We ran HSE06 ΔSCF on r²SCAN+rVV10 geometries on a surface Hf atom (bonded to 6 O, and to O of the adsorbate; 1.6 Å below the adsorbate-free surface's top heavy atom; one of 2 alike) beside the adsorbed product of the step O-H* + Si(nPr)(OMe)3 → O-Si(nPr)(OMe)2* + MeOH on hydroxylated m-HfO2(-111) with terminal and bridging OH coverages of 2.3 and 2.3 nm⁻² (θ = 0.76 nm⁻²) (remark: its lab check passed, but had no case like this; its calibration, in a metal, may not carry over; the product may have lower forms; less sure for a transition metal in a compound) and found that its core-level Hf 4f7/2 binding energy (from the vacuum level of the adsorbate-free surface, calibrated to one measured line) is 21.47 eV.
When a Hf atom (in C6H21HfN3O4Ta; bonded to 3 N and O) of the adsorbed product of the step Ta-O-H* + Hf(NMe2)4 → Ta-O-Hf(NMe2)3* + HNMe2 (earlier: TaCl5 binds at O-H and loses Cl as HCl, then H2O replaces the grafted group's Cl with OH, releasing HCl (four times)) on OH-terminated α-cristobalite SiO2(101) bearing 4.9 single Si–OH groups per square nanometer (θ = 0.61 nm⁻²) is calculated with PBEsol ΔSCF on r²SCAN+rVV10 geometries (remark: its lab check passed, but had no case like this; its calibration, in a metal, may not carry over; the product may have lower forms; less sure for a transition metal in a compound), the core-level Hf 4f7/2 binding energy (from the vacuum level of the adsorbate-free surface, calibrated to one measured line) is 20.31 eV.